{"compound": "AlRuCoZr", "space_group": "F-43m, #216", "method": "r2SCAN", "computed E_g [eV]": 0.07}
{"compound": "CaAg2S2", "space_group": "P-3m1", "method": "HSE06", "computed E_g [eV]": 1.85}
{"compound": "Bi₂NdO₄Cl", "space_group": "P4/mmm, #123", "method": "HSE06", "remark": "4f levels left out", "computed E_g [eV]": 2.25}
{"compound": "AgRhBaSb₂", "space_group": "P4/nmm, #129", "method": "HSE06", "computed E_g [eV]": 0.00}
{"compound": "Rb3Ta3O6(BO3)2", "space_group": "P-62m", "method": "r2SCAN", "computed E_g [eV]": 3.18}
{"compound": "Mo₉O₂₅", "space_group": "Pc, #7", "method": "HSE06", "computed E_g [eV]": 0.00}
{"compound": "Eu₂SBr₂", "space_group": "R-3m, #166", "method": "HSE06", "computed E_g [eV]": 1.76}
{"compound": "Ir₄Sr₇O₁₅", "space_group": "P2₁, #4", "method": "HSE06", "computed E_g [eV]": 1.35}
{"compound": "Chevrel phase Mo₆CdSe₈", "method": "HSE06", "computed E_g [eV]": 0.00}
{"compound": "MgSc₃C", "space_group": "Pm-3m, #221", "method": "r2SCAN", "computed E_g [eV]": 0.00}
{"compound": "LiKB₂Br₈", "space_group": "R-3, #148", "method": "HSE06", "computed E_g [eV]": 5.95}
{"compound": "MgV6O5F19", "space_group": "P1", "method": "HSE06", "computed E_g [eV]": 2.99}
{"compound": "Mn2Te3Se", "space_group": "Pm", "method": "HSE06", "computed E_g [eV]": 0.00}
{"compound": "TiVRuAl", "space_group": "F-43m", "method": "r2SCAN", "computed E_g [eV]": 0.00}
{"compound": "Pt₉Ti₂Ge", "space_group": "P4/mmm, #123", "method": "r2SCAN", "computed E_g [eV]": 0.00}
{"compound": "AuAg₃Cl₈", "space_group": "C2/m, #12", "method": "HSE06", "computed E_g [eV]": 0.70}
{"compound": "CuAgO₂", "space_group": "P2/m, #10", "method": "r2SCAN", "computed E_g [eV]": 0.00}
{"compound": "KOH", "space_group": "P21/c", "method": "HSE06", "computed E_g [eV]": 5.60}
{"compound": "PbSCNCl", "space_group": "Pnma, #62", "method": "HSE06", "computed E_g [eV]": 4.02}
{"compound": "AmCuFr₂Br₆", "space_group": "Fm-3m, #225", "method": "r2SCAN+rVV10", "computed E_g [eV]": 0.00}
{"compound": "Ga₈Pt₃Ca₃", "space_group": "Immm, #71", "method": "r2SCAN", "computed E_g [eV]": 0.00}
{"compound": "Sn₂In₂RbCl₇", "space_group": "Imm2, #44", "method": "HSE06", "computed E_g [eV]": 2.36}
{"compound": "FeSc2S4", "space_group": "Fd-3m", "method": "HSE06", "computed E_g [eV]": 1.82}
{"compound": "C₁₂H₉BrN₂O₂S", "space_group": "P-1, #2", "method": "HSE06", "computed E_g [eV]": 3.40}
{"compound": "UCe₂Rb₂Se₆", "space_group": "C2/m, #12", "method": "r2SCAN+rVV10", "computed E_g [eV]": 0.28}
{"compound": "Nb₂Tl₄S₁₁", "space_group": "P-1, #2", "method": "HSE06", "computed E_g [eV]": 1.83}
{"compound": "Ti₂Mg₃O₇", "space_group": "Cmc2₁, #36", "method": "HSE06", "computed E_g [eV]": 4.56}
{"compound": "IrAgCl₆", "space_group": "C2, #5", "method": "HSE06", "computed E_g [eV]": 0.91}
{"compound": "ScLaF₆", "space_group": "Fm-3m, #225", "method": "HSE06", "computed E_g [eV]": 9.30}
{"compound": "AlZr₅Sb₃", "space_group": "P6₃/mcm, #193", "method": "r2SCAN", "computed E_g [eV]": 0.00}
{"compound": "C₁₁H₈Br₃O₇Re", "space_group": "P-1, #2", "method": "HSE06", "computed E_g [eV]": 2.67}
{"compound": "Hf4Ir7Ge6", "space_group": "Im-3m", "method": "r2SCAN", "computed E_g [eV]": 0.00}